Simulation summary

1. Sr7YO8 (space group Fm-3m, #225), spin-orbit: if heavy: phonons alone in r2SCAN, at 300 K phonon-limited resistivity at 300 K 34.16 μΩ cm, mean free path of electrons at 300 K in r2SCAN, with any correction for spin-orbit coupling 10.4 nm
2. Pd3S (1 0 1) (space group Cmcm, #63): DFT (r2SCAN) surface energy 1.11 J/m²
3. Ti2CuC (space group P6_3/mmc, #194): DFT (r2SCAN) volume 12.9 Å³ per atom
4. InWO4 (space group Pnma, #62), element: O: HSE06, with a core hole and no reference mean O 1s binding energy with a core hole in HSE06 528.26 eV